DFT results

DFT-LDA predicts that GaBrI2 in Cm (on the lattice of AlBrI2) has a lowest ω_opt(Γ) (< 0 if imaginary) of 32.06 cm-1. DFT (PBEsol) gives CuFr5O2Po in P4/mmm ([110] axis strained by +1.5%, remaining dimensions unchanged) a lowest ω_opt(Γ) (< 0 if imaginary) of 25.16 cm-1.